crystal	case	method	remark	result
PbO(100) with a Pd₄S(110) overlayer	-	r²SCAN+rVV10 with HSE06 band edges	this method failed a lab check: a barrier's change between two metals on one substrate	E_c − E_F at the interface 0.96 eV; E_F − E_v at the interface 1.94 eV
interface of In₀.₉₃₇₅Ga₀.₀₆₂₅P with AlAs₀.₉₃₇₅P₀.₀₆₂₅, coherently strained to (001)-oriented GaAs₀.₆₈₇₅Sb₀.₃₁₂₅	-	HSE06 + SOC	-	conduction band offset (AlAs₀.₉₃₇₅P₀.₀₆₂₅ relative to In₀.₉₃₇₅Ga₀.₀₆₂₅P) 0.281 eV; valence band offset (In₀.₉₃₇₅Ga₀.₀₆₂₅P relative to AlAs₀.₉₃₇₅P₀.₀₆₂₅) 0.050 eV; calculated energy gap of In₀.₉₃₇₅Ga₀.₀₆₂₅P 1.429 eV; calculated energy gap of AlAs₀.₉₃₇₅P₀.₀₆₂₅ 1.759 eV
Bi₂O₃(10-1) with an Ir(110) overlayer	-	r²SCAN+rVV10 with HSE06 band edges	this method failed a lab check: a barrier's change between two metals on one substrate	E_F − E_v at the interface 1.67 eV
TiAl(101)/Si-ended RuSi(111)	-	r²SCAN+rVV10	this method failed its lab check	interfacial work of separation 3.13 J/m2; W_ad (capped at 2γ_metal) 3.13 J/m2; equilibrium contact angle 58 deg
Ni₃Zr/Al₂O₃	-	r²SCAN with HSE06 band edges	a learned potential made the glass; doubtful	E_F − E_v at the interface 4.272 eV
Sn in place of Ge or Si at the interface of Si0.5Ge0.5 on Si(001)	1.69×10¹⁴ per cm²	HSE06	the alloy is an ordered stand-in	energy on the substitutional site in the interior of Si relative to the main interface site 0.04 eV; ΔE vs. main interface site (Si site, atomic layer 1 of Si) 0.00 eV; dopant energy on the Ge lattice site in the second Si₀.₅Ge₀.₅ atomic layer from the interface, relative to the primary interface site 0.01 eV; energy change on moving the impurity from the main interface site to the Si site in the bulk of Si₀.₅Ge₀.₅ 0.01 eV
InSb(110) on a Ga₂AsP(100) [zincblende (110)] substrate	-	r²SCAN+rVV10	-	interfacial work of separation 0.69 J/m2; smallest cross-interface atomic separation 2.57 Å; potential step due to the interface dipole -0.37 eV
P-3m1 Co2AlSi2(0001) on I4/mmm CaO2(001)	-	r²SCAN+rVV10	-	smallest cross-interface atomic separation 1.58 Å; potential step due to the interface dipole 2.25 eV
Ag(111) on a BiI₃(0001) substrate	-	r²SCAN+rVV10	this method failed a lab check: work of separation	interfacial work of separation 0.47 J/m2
rhombohedral Al₂O₃(0001) on a CaMg₂N₂(0001) substrate	-	r²SCAN+rVV10	-	interfacial work of separation 2.19 J/m2; smallest cross-interface atomic separation 1.84 Å; potential step due to the interface dipole -1.29 eV
TaB on GaAs(110)	-	r²SCAN with HSE06 band edges	this method failed its lab check	E_c − E_F at the interface 0.52 eV; E_F − E_v at the interface 0.71 eV
TiGe₂ in contact with ZnO(0001)	-	r²SCAN with HSE06 band edges	this method failed its lab check	E_c − E_F at the interface -0.96 eV; E_F − E_v at the interface 3.46 eV